Experiment gives ZnS (P63mc) a band gap of 3.84 eV (6H). Calculations on 6H-zinc sulfide (P63mc, No. 186) with DFT (PBE) yield a computed E_g of 2.04 eV.
Calculations on a sheet of In3GaSe3S (Pm) (2 layers) with PBEsol+D3(BJ) (remark: doubtful) yield an ionization energy of 5.69 eV.